Formula	Symmetry	System	Theory	Remark	Result
Cd4S4SeZn	R3m, No. 160	+3.6% biaxial strain parallel to (0001), zero out-of-plane strain	DFT-PBEsol	-	energy relative to the unstrained cell 25.52 meV/atom; mean in-plane stress, positive in tension 4.348 GPa
As2Cd2PSbSi2	C2, No. 5	under uniaxial strain of +1% in the [010] direction	DFT-PBEsol	-	energy relative to the unstrained cell 0.462 meV/atom; uniaxial stress, positive in tension 0.615 GPa
zinc-blende GeSi	-	under uniaxial strain of +0.5% in the [110] direction	rSCAN	-	energy relative to the unstrained cell 0.263 meV/atom; uniaxial stress, positive in tension 0.785 GPa
In3AlP4 (indium aluminum phosphide)	I-42m, No. 121	-2.4% biaxial strain parallel to (100), zero out-of-plane strain	DFT-r2SCAN	-	energy relative to the unstrained cell 15.10 meV/atom; mean in-plane stress, positive in tension -4.370 GPa
ZnSiN2	R-3m	+1.5% uniaxial strain along [0001], other dimensions held	DFT-PBEsol	-	energy relative to the unstrained cell 2.583 meV/atom; uniaxial stress, positive in tension 7.255 GPa
CuPS3	P42/mnm, No. 136	ε = +3.6% along [001], all other strain components zero	r2SCAN+D4	-	energy relative to the unstrained cell 7.803 meV/atom; uniaxial stress, positive in tension 3.368 GPa
rhombohedral KNbO3	R3m	+4.5% uniaxial strain along [11-20]	DFT-PBEsol	-	energy relative to the unstrained cell 11.62 meV/atom; uniaxial stress, positive in tension 6.881 GPa
Ba2Cu3AgO4 (barium copper silver oxide)	C2/m, No. 12	ε = +2% along [010], all other strain components zero	DFT-PBEsol	-	energy relative to the unstrained cell 2.130 meV/atom; uniaxial stress, positive in tension 2.010 GPa
HgInPTe	R3m, No. 160	biaxially strained by +1.5% in the (10-10) plane	DFT-HSE06	-	energy relative to the unstrained cell 3.973 meV/atom; mean in-plane stress, positive in tension 1.400 GPa
Cu2HgSiSeS2Te	Cm	-0.5% uniaxial strain along [100]	DFT-r2SCAN	-	energy relative to the unstrained cell 0.162 meV/atom; uniaxial stress, positive in tension -0.465 GPa
Be2SnGeP4	I-4	-1.5% biaxial strain in the (001) plane	PET-OMat-S+D3(BJ) (machine-learned potential)	-	energy relative to the unstrained cell 3.797 meV/atom; mean in-plane stress, positive in tension -2.291 GPa
Te2Se	R3m	-1.2% biaxial strain in the (0001) plane	rev-vdW-DF2	-	energy relative to the unstrained cell 2.015 meV/atom; mean in-plane stress, positive in tension -0.868 GPa
K2SnSe3 (potassium tin selenide)	P-1, No. 2	-1.5% biaxial strain parallel to (001), zero out-of-plane strain	DFT-PBEsol	-	energy relative to the unstrained cell 1.686 meV/atom; mean in-plane stress, positive in tension -0.573 GPa
CdBe4S2Se3	Imm2	+1.5% uniaxial strain along [010]	SCAN+rVV10	-	energy relative to the unstrained cell 1.544 meV/atom; uniaxial stress, positive in tension 1.726 GPa
O8SiSn6	F-43m, No. 216	under +2.25% shear between [110] and [001]	SevenNet-0+D3(BJ) (machine-learned potential)	-	energy relative to the unstrained cell -0.396 meV/atom; shear stress 0.491 GPa
B2 LiPd	-	+3% biaxial strain parallel to (111), zero out-of-plane strain	PET-MAD-S 1.6 (machine-learned potential)	-	energy relative to the unstrained cell 12.20 meV/atom; mean in-plane stress, positive in tension 4.793 GPa
NaGaO2 (sodium gallate)	R-3m, No. 166	biaxially strained by +2% in the (0001) plane	PET-OMat-S (machine-learned potential)	-	energy relative to the unstrained cell 8.201 meV/atom; mean in-plane stress, positive in tension 5.990 GPa
HfZrS4 (hafnium zirconium sulfide)	P2/m, No. 10	under uniaxial strain of -3% in the [010] direction	SevenNet-0+D3(BJ) (machine-learned potential)	-	energy relative to the unstrained cell 6.933 meV/atom; uniaxial stress, positive in tension -3.452 GPa
Mg3ZnSe4 (magnesium zinc selenide)	Amm2, No. 38	biaxially strained by -1% in the (010) plane	DFT-r2SCAN	-	energy relative to the unstrained cell 1.321 meV/atom; mean in-plane stress, positive in tension -0.804 GPa
β-gallium(III) oxide	C2/m, No. 12	biaxially strained by +3% in the (010) plane	rVV10	-	energy relative to the unstrained cell 17.99 meV/atom; mean in-plane stress, positive in tension 8.943 GPa
YAl2 (yttrium dialuminide)	P6/mmm, No. 191	biaxially strained by -1% in the (0001) plane	DFT-PBEsol	doubtful	energy relative to the unstrained cell 2.251 meV/atom
K2RbBiF6 (potassium rubidium bismuth fluoride)	R3, No. 146	biaxially strained by +2% in the (11-20) plane	DFT-r2SCAN	-	energy relative to the unstrained cell 1.496 meV/atom; mean in-plane stress, positive in tension 0.570 GPa
Au	Fm-3m	+1.5% biaxial strain in the (111) plane	DFT-HSE06	doubtful	energy relative to the unstrained cell 3.989 meV/atom
intermetallic CaAg3Ga2	Cmmm, No. 65	biaxially strained by -2% in the (001) plane	r2SCAN-L	doubtful	energy relative to the unstrained cell 4.726 meV/atom